{"formula": "strontium gold germanide (Sr3Au2Ge2)", "sg": "C2/m, #12", "case": "(001) slab, 21.7 Å thick", "xc": "DFT-PBEsol", "density of states within about 0.2 eV of the Fermi level [states/eV per atom]": 0.720}
{"formula": "Ta-Nb compound TaNb9", "sg": "P4/mmm, #123", "xc": "r2SCAN+D3(BJ)", "density of states within about 0.2 eV of the Fermi level [states/eV per atom]": 1.442}
{"formula": "Ru-Ir-Co compound Ru4Ir4Co", "sg": "I4/mmm, #139", "case": "(110) slab, 11.3 Å thick", "xc": "DFT-r2SCAN", "density of states within about 0.2 eV of the Fermi level [states/eV per atom]": 1.177}
{"formula": "W-Co-Ni compound W2CoNi", "sg": "C2/m, #12", "case": "(010) slab, 8.3 Å thick", "xc": "DFT-PBEsol", "density of states within about 0.2 eV of the Fermi level [states/eV per atom]": 1.248}
{"formula": "CaRuCuSi2", "sg": "I-4m2", "case": "(100) surface, 11.9 Å film", "xc": "DFT-r2SCAN", "density of states within about 0.2 eV of the Fermi level [states/eV per atom]": 0.480}
{"formula": "In-Sn-Bi compound InSnBi", "sg": "I4mm, #107", "case": "(100) slab, 9.0 Å thick", "xc": "DFT-r2SCAN", "remark": "doubtful", "density of states within about 0.2 eV of the Fermi level [states/eV per atom]": 0.514}
{"formula": "palladium gold telluride (Pd5Au2Te)", "sg": "I4/mmm, #139", "case": "(100) slab, 4.1 Å thick", "xc": "DFT-r2SCAN", "density of states within about 0.2 eV of the Fermi level [states/eV per atom]": 0.728}
{"formula": "Mo-Ru compound Mo3Ru5", "sg": "P-6m2, #187", "xc": "DFT-HSE06", "density of states within about 0.2 eV of the Fermi level [states/eV per atom]": 0.704}
{"formula": "zirconium tantalum carbide (ZrTaC)", "sg": "C2/m, #12", "xc": "r2SCAN+SOC", "density of states within about 0.2 eV of the Fermi level [states/eV per atom]": 0.541}
{"formula": "Y-Pt-In compound Y3PtIn5", "sg": "P-62m, #189", "case": "(10-10) slab, 12.8 Å thick", "xc": "DFT-r2SCAN", "density of states within about 0.2 eV of the Fermi level [states/eV per atom]": 0.476}
{"formula": "tin selenide (Sn2Se3)", "sg": "R-3m, #166", "case": "two-dimensional structure, 3 ML", "xc": "HISS", "density of states within about 0.2 eV of the Fermi level [states/eV per atom]": 0.277}
{"formula": "strontium gold antimonide (Sr2Au2Sb)", "sg": "Immm, #71", "case": "(010) slab, 9.9 Å thick", "xc": "DFT-HSE06", "remark": "doubtful", "density of states within about 0.2 eV of the Fermi level [states/eV per atom]": 0.320}
{"formula": "scandium zirconium phosphide (ScZr2P)", "sg": "Cmcm, #63", "case": "(010) slab, 10.4 Å thick", "xc": "MS-PBEl", "density of states within about 0.2 eV of the Fermi level [states/eV per atom]": 1.052}
{"formula": "platinum aluminum germanide (PtAl4Ge)", "sg": "P4/mmm, #123", "case": "(101) slab, 10.3 Å thick", "xc": "r2SCAN+SOC", "density of states within about 0.2 eV of the Fermi level [states/eV per atom]": 0.151}
{"formula": "Mg-Au-Ag compound Mg2AuAg", "sg": "Fm-3m, #225", "case": "(110) slab, 13.9 Å thick", "xc": "vdW-DF-cx", "density of states within about 0.2 eV of the Fermi level [states/eV per atom]": 0.328}
{"formula": "Ru2AuAl3", "sg": "P4/mmm", "xc": "DFT-PBEsol", "density of states within about 0.2 eV of the Fermi level [states/eV per atom]": 0.238, "shear modulus (Hill average) [GPa]": 96.12, "Young's modulus (Hill average) [GPa]": 247.0, "elastic constant C11 [GPa]": 312.3, "elastic constant C12 [GPa]": 149.5, "elastic constant C13 [GPa]": 117.9}
{"formula": "Hf-Mo-Ga compound HfMo2Ga2", "sg": "P4/mbm, #127", "case": "(101) slab, 10.6 Å thick", "xc": "optB88-vdW", "density of states within about 0.2 eV of the Fermi level [states/eV per atom]": 0.584}
{"formula": "(110)-oriented Y8C4Bi surface", "sg": "C2/m, #12", "case": "10.4 Å thick", "xc": "MVS", "density of states within about 0.2 eV of the Fermi level [states/eV per atom]": 0.671}
{"formula": "MoCo3", "sg": "Pmmn", "case": "(100) surface, 8.0 Å film", "xc": "optB88-vdW", "density of states within about 0.2 eV of the Fermi level [states/eV per atom]": 1.224, "spin polarisation near the Fermi level [%]": -32.45, "largest spin moment on one atom [μB]": 0.939}
{"formula": "Rh2In2Sn", "sg": "P-3m1", "case": "(10-10) surface, 3.8 Å film", "xc": "DFT-PBEsol", "remark": "doubtful", "density of states within about 0.2 eV of the Fermi level [states/eV per atom]": 0.715}
{"formula": "Ba-In-Bi compound BaIn3Bi", "case": "(100) surface slab, approximately 7 Å thick, with Ga on the outermost In sites", "xc": "DFT-HSE06", "density of states within about 0.2 eV of the Fermi level [states/eV per atom]": 0.363}
{"formula": "Nb-V-Mo compound Nb8V2Mo", "sg": "C2/m, #12", "case": "(001) slab, 10.6 Å thick", "xc": "r2SCAN+D3(BJ)", "density of states within about 0.2 eV of the Fermi level [states/eV per atom]": 1.261}
{"formula": "Hf2Se", "case": "(0001) film, about 12 Å thick, with Sn for the outermost Hf", "xc": "MS1", "density of states within about 0.2 eV of the Fermi level [states/eV per atom]": 0.395}
{"formula": "Co-Cu compound Co4Cu", "case": "(110) surface slab, around 12 Å thick, {210} surface in the parent cubic setting", "xc": "DFT-r2SCAN", "density of states within about 0.2 eV of the Fermi level [states/eV per atom]": 0.775, "spin polarisation near the Fermi level [%]": -64.52, "largest spin moment on one atom [μB]": 2.130}